DFT results

formula	space group	case	theory	distance between Bi and its nearest neighbor Se in the +1 charge state [Å]	off-center distance of the Bi dopant, charge state +1 [Å]	distance between Bi and its nearest neighbor Se in the 0 charge state [Å]	off-center distance of the Bi dopant, charge state 0 [Å]
zinc-blende ZnSe	F-43m	Bi on Zn's site	HSE06	2.75	0.13	2.74	0.86